Calculated properties

1. ZrO2(-111) (monoclinic, fluorinated surface, 18.0 F/nm²), reaction Zr* + 4 F* + 3 Si(CH3)3(OCH3)(g) → Zr vacancy + ZrF(OCH3)3(g) + 3 SiF(CH3)3(g) at a top Zr atom (originally bonded to 6 F; already out on the surface, 6.4 Å from its lattice site), surface: rebuilt, cell area: 1.33 nm²: HSE06-D3(BJ)//r²SCAN+rVV10 (remark: r2SCAN+rVV10 missed its lab check on which materials etch; the surface has many rebuilt forms, and lower ones may exist; the surface is metastable, as it has a lower form) net reaction energy per atom removed 2.14 eV